Simulation summary

## amorphous Al2O3 with 7.2 F per nm², reaction Al(HCOO)* + F* + HCOOH(g) → Al(HCOO)2* + HF(g) at a top Al atom (originally bonded to 2 O and 2 F), 1.11 nm² cell
HSE06-D3(BJ)//r2SCAN+rVV10 results
remark: not checked against measurements; a state may be metastable; one patch of a glass that a learned potential made; the surface is metastable, as it has a lower form
ΔE_uptake of the ligand: 0.14 eV

## amorphous HfO2 with 6.7 F per nm², reaction Hf(hfac)* + F* + Hhfac(g) → Hf(hfac)2* + HF(g) at a top Hf atom (originally bonded to 5 F and 1 O), 1.19 nm² cell
RPBE//r2SCAN+rVV10 results
remark: not checked against measurements; a state may be metastable; crowded by its periodic images; one patch of a glass that a learned potential made; the surface is metastable, as it has a lower form
ΔE_uptake of the ligand: 0.88 eV